First-principles data

Q: What does DFT-HSE06 give for interstitial O in amorphous In2O3 (at a site where it rests at charge 0 as a peroxide ion, with O bonded to In at 2.18 Å, In at 2.49 Å, In at 2.54 Å, and O bonded to In at 2.11 Å, In at 2.36 Å, In at 2.45 Å, Fermi level at the conduction band minimum, against ½O2) (remark: a learned potential made the glass; not checked against measurements, and a related check on crystals missed; one site in one model)?
A: The charged-state formation energy (q = 0) is 1.15 eV and the charged-state formation energy (q = -2) is -0.77 eV.

Task: estimate the r2SCAN+rVV10//rev-vdW-DF2 result for CCHNC adsorbed on the Ni(111) surface (remark: the same calculation in rev-vdW-DF2 missed its lab check).
Answer: ΔE_f (vs. CH4(g), NH3(g), H2(g)) 5.45 eV

Task: estimate the RPBE//rev-vdW-DF2 result for CHCHC(O)CHCHCCH adsorbed on the Mo(110) surface (remark: the same calculation in rev-vdW-DF2 missed its lab check).
Answer: ΔE_f (vs. CH4(g), H2O(g), H2(g)) 7.39 eV

Task: estimate the RPBE//rev-vdW-DF2 result for SiICH2CHCH2* on Si-terminated PtSi(011) (setting with b < a < c) (remark: the same calculation in rev-vdW-DF2 missed its lab check).
Answer: formation energy referenced to gas-phase CH4, SiH4, HI and H2 1.75 eV

Q: What does DFT-HSE06 give for interstitial hydrogen near the Si4O5N2/Si(001) heterointerface (0.9 Å into the Si from interface 1, bonded to 1 N at charge +1, bonded to 1 Si at charge -1, Fermi level at the VBM of Si, against H2 molecules) (remark: one site in one model; its depth differs with its charge; not checked against measurements)?
A: The ΔH_f (q = +1) is -0.25 eV.

Q: What does optB88-vdW//rev-vdW-DF2 give for SiN on Ni-terminated δ-Ni2Si(100), indexed with b < a < c (remark: the same calculation in rev-vdW-DF2 missed its lab check)?
A: The ΔE_f (vs. NH3(g), SiH4(g), H2(g)) is -0.06 eV.

Q: What does DFT-HSE06 give for O interstitial in amorphous InGaZnO4 (site that forms a peroxide in charge state 0, with one O bonded to Zn at 1.94 Å and In at 2.19 Å and the other to In at 2.16, 2.20 and 2.30 Å, E_F at the CBM, relative to ½O2) (remark: a learned potential made the glass; not checked against measurements, and a related check on crystals missed; a single hole may be bound too weakly; one site in one model)?
A: The charged-state formation energy (q = -1) is 0.31 eV.

Task: estimate the RPBE//rev-vdW-DF2 result for RhH(CO)3 adsorbed on Rh(111) (remark: the same calculation in rev-vdW-DF2 missed its lab check).
Answer: ΔE_form (ref. Rh(s), CH4(g), H2O(g), H2(g)) 4.46 eV